First-principles data

At the r2SCANh level, CsKPH (P3m1) shows a computed band-gap energy of 1.73 eV.

According to r2SCAN, neutral vanadium on the Pt site (next to 3 Pd, 8 Pt and 1 V) in Pd₂Pt₄V (#12) (28-atom cell) has a N(E) within ~0.4 eV of EF of 0.919 states/eV per atom.

According to r2SCAN, the point defect Y_Pd in L12 Pd₃Fe (#221) (1 in 24) has a substitution energy E_sub of -0.96 eV.

At the r2SCAN level, the neutral point defect Inᵢ in Al₂GaInP₄ (#82) (32-atom cell, from the pure elements) shows an E_form of 5.25 eV.

At the r2SCAN level, the point defect Bi_Ge in HgAg₂GeSSe₃ (#8) (1 in 4) shows an a-axis length of 8.310 Å, a lattice constant b of 8.359 Å, a c-axis lattice parameter of 7.333 Å, a ⟨d⟩ from the doped site to its 4 NNs of 2.705 Å and an atomic volume change ΔΩ/Ω0 of 2.812 %.

At the HSE06 level, Al₃YN₄ (#221) shows a mean atomic volume of 10.2 Å³ per atom.

According to PBEsol, the point defect Cd_In in InPtRh₂ (#123) (1 in 8) has a N(E) within ~0.4 eV of EF of 0.929 states/eV per atom.

At the HSE06 level, the (110) surface plane of Au₆PdMg (#69) (4.7 Å film) (remark: doubtful) shows a vacuum work function of 5.11 eV.

According to PBEsol+DMFT, the (001) surface of Hf3Cr2N5 (I4/mmm) (10.9 Å film) has a largest long-lived d-shell local moment in the paramagnetic state of 3.073 Bohr magnetons and a largest unscreened (instantaneous) d-shell local moment of 3.353 Bohr magnetons.

At the PBEsol level, Sr2PdAg (Fm-3m) (remark: without LO-TO splitting) shows a highest-frequency Γ mode without LO–TO splitting of 134 cm^-1.

At the PBEsol level, the (010) surface plane of CuPt₆Co₅ (#65) (11.4 Å film) shows a computed band-gap energy of 0.00 eV.

At the PET-MAD-S 1.6 (machine-learned potential) level, BaScAuTe3 (Cmcm) shows a mean atomic volume of 30.5 Å³ per atom.

According to WC, the point defect Sb_P (site 1 of 8) in ordered In₀.₃₇₅Al₀.₆₂₅P (#160) (1 in 24) (remark: doubtful: it includes the strain energy of another functional's geometry) has a substitution energy E_sub of 1.17 eV.

According to r2SCAN+D3(BJ), Pt₂Nb₂S₄TeSe₃ (#1) has a density ρ of 7.013 g/cm³, an average nearest-neighbor distance ⟨dNN⟩ of 2.440 Å, an a-axis length of 6.879 Å, a lattice constant b of 6.911 Å, a c-axis lattice parameter of 7.004 Å and a mean Se–neighbor distance (3 nearest neighbors) of 2.606 Å.

At the r2SCAN+rVV10 level, BiIn₂S (#70) shows a N(E) within ~0.4 eV of EF of 0.291 states/eV per atom.

According to PBEsol, La4Pt3AuGe8 (Cm) has a formation energy from the elements of -0.91 eV atom⁻¹.

According to PBEsol, the neutral point defect Fe_Ru in PtFeRuV (#47) (32-atom cell, from the pure elements) (remark: doubtful) has an E_form of 0.06 eV.

According to HISS, the (010) surface plane of NbCuK₂Se₄ (#70) (13.4 Å film) has a VBM depth below vacuum of 5.48 eV.

According to r2SCAN, Mg substituting for Ca in Ca2Ru2O7 (Fd-3m) (1 in 8) has an a-axis length of 10.13 Å, a ⟨d⟩ from the doped site to its 2 NNs of 1.967 Å and an atomic volume change ΔΩ/Ω0 of -0.947 %.

At the PBEsol level, La2PtAs2 (P63/mmc) shows a N(E) within ~0.4 eV of EF of 0.265 states/eV per atom.

According to r2SCAN+D3(BJ), the neutral point defect V_P (site 2 of 2) in Rb₂P₃ (#69) (30-atom cell, P-rich) has an E_form of 1.85 eV.

At the r2SCAN level, the (101̄0) surface plane of RhMn₅ (#189) (11.3 Å film) shows a N(E) within ~0.2 eV of EF of 1.204 states/eV per atom.

At the PBEsol level, ZrCaP₂ (#160) shows a computed band-gap energy of 0.00 eV.

At the r2SCAN+D3(BJ)-ATM level, the (100) surface of IrIn2O6 (Pnnm) (10.0 Å film) shows a vacuum work function of 6.51 eV.